First-principles data

r²SCAN gives Ba3LaAlGeO8 (P2_1/m) a volume of 16.0 Å³ per atom.
r²SCAN gives Hf2Ta2C2AsP (P3m1) a calculated band gap of 0.00 eV.
r²SCAN predicts that AgBO2(1 1 0) (Cc) has a surface energy of 0.39 J/m².
rev-vdW-DF2 predicts that LiGe (Cmcm) has a density of 3.87 g/cm³ and a states at Fermi level of 0.22 per eV per atom. In experiments on LiGe (I41/a), the density is 3.75 g/cm³.
r²SCAN gives InSn2SbO8 (C2/c) a calculated band gap of 1.94 eV.
r2SCANh gives BaPbTi2O6 (P6_3mc) a volume of 13.0 Å³ per atom.
HSE gives AgTaO3 (R-3c) a calculated least direct gap of 3.54 eV.
Ziman's formula (on r2SCAN's electron-phonon coupling, with PBEsol's spin-orbit correction) gives LaInBiSb (C2/m) (spin-orbit: if heavy) a rise of the phonon-limited resistivity with temperature at 300 K in r2SCAN, with any correction for spin-orbit coupling of 0.342 % per K.
r2SCAN+U gives spinel ZnCo2O4 a shear modulus of 94 GPa and a Young's modulus of 249 GPa.
r2SCAN+U predicts that TiWO5 (P4/n) has an electronic permittivity of 4.05, a lowest optical vibration at Γ of 87 cm⁻¹, a highest vibration at Γ, with the longitudinal shift of 1029 cm⁻¹, a lowest polar vibration of 187 cm⁻¹ and a static birefringence of 0.89.
r²SCAN gives YZrPd6 (P4/mmm) a density of 10.27 g/cm³, an energy above competing phases of -5 meV/atom, a cohesive energy of 5.18 eV/atom and a states at Fermi level of 0.19 per eV per atom.
r2SCAN+U predicts that Li2VO2Cl (C2/m) has a largest atomic moment of 1.55 μB, a magnetisation of 0.00 T and a lead of parallel spins over the best other order of -16 meV per magnetic atom.
HSE gives CaMg2N2 (P-3m1) a volume of 13.0 Å³ per atom.
r²SCAN gives the (010) surface of Ho2HfO2N2 (Pbam) a surface energy of 1.29 J/m².
Boltzmann equation in the hybrid HSE06 gives ThHfZr4Ge2O16 (P2) (temperature: 300) a mean lattice thermal conductivity at 300 K by the Boltzmann equation in HSE06 of 2.20 W/(m K), a lattice thermal conductivity in its worst direction at 300 K by the Boltzmann equation in HSE06 of 1.58 W/(m K), a ratio of the best direction's lattice thermal conductivity to the worst's at 300 K by the Boltzmann equation in HSE06 of 1.67, a mean width of the phonons, as a share of their frequency, at 300 K by the Boltzmann equation in HSE06 of 3.00 % and a share of the lattice thermal conductivity that is tunnelling between modes at 300 K by the Boltzmann equation in HSE06 of 29.31 %.
r²SCAN predicts that Rb3Au3Zn4 (P21/m) has a volume of 29.9 Å³ per atom.
Boltzmann equation in r2SCAN gives BaLaGa3O7 (Cmm2) a share of the lattice thermal conductivity that is tunnelling between modes at 300 K by the Boltzmann equation in r2SCAN of 26.17 %, a ratio of the best direction's lattice thermal conductivity to the worst's at 300 K by the Boltzmann equation in r2SCAN of 1.17, a lattice thermal conductivity in r2SCAN at 300 K in the worst direction of 1.70 W/(m K), a mean width of the phonons, as a share of their frequency, at 300 K by the Boltzmann equation in r2SCAN of 3.75 % and a mean lattice thermal conductivity at 300 K by the Boltzmann equation in r2SCAN of 1.83 W/(m K).
r²SCAN gives YTiRuO6 (P312) a volume of 12.2 Å³ per atom.
HSE predicts that Sn2GeSi (I-42d) has a lattice thermal conductivity in its best direction at 300 K by the Boltzmann equation in HSE06 of 62.94 W/(m K).
r2SCAN+rVV10 predicts that TiNb2 (Fmmm) has a formation energy of 0.03 eV per atom.
r²SCAN gives PdSn (Pnma) a density of 9.60 g/cm³, an energy above competing phases of -45 meV/atom, a cohesive energy of 4.19 eV/atom and a states at Fermi level of 0.25 per eV per atom.
r²SCAN gives MgZnMnTi3O8 (R3m) a density of 4.53 g/cm³, a cohesive energy of 5.90 eV/atom and a states at Fermi level of 0.208 per eV per atom.
HSE gives Li2TiO3 (Immm) a magnetic moment of 0.00 μB per atom.
r2SCAN+D4 gives GeSiAs (R-3m) (temperature: 300) a lattice thermal conductivity along c at 300 K by the Boltzmann equation in r2SCAN of 3.37 W/(m K).
r²SCAN predicts that Ti4Zn2N (Fd-3m) has a root-mean-square Fermi velocity of 1.26 10⁵ m/s, a plasma frequency along a of 1.56 eV, a plasma frequency along b of 1.56 eV and a plasma frequency along c of 1.56 eV.
r²SCAN predicts that NaTiS2 (P6_3/mmc) (remark: the magnetic order is undecided) has a magnetic moment of 0.00 μB per atom.
r²SCAN gives ordered Hf0.5Zr0.5Al3 (I4/mmm) a shear modulus of 93 GPa and a Young's modulus of 219 GPa.
r²SCAN gives Mg2Ga2(CN2)5 (P-1) an electronic permittivity by r2SCAN of 3.23.
r²SCAN predicts that CoAl5(BO3)6 (P2_1/c) has a shear modulus of 154 GPa and a Young's modulus of 378 GPa.
HSE06+D3 predicts that Al2TeS4 (I4/m) has a calculated band gap of 2.53 eV.
r²SCAN gives CsSnBi (Imm2) (temperature: 300) a lattice thermal conductivity along c at 300 K by the Boltzmann equation in r2SCAN of 0.25 W/(m K).
r²SCAN predicts that LuCuO2(21-30) (P6_3/mmc) has a surface energy of 1.12 J/m².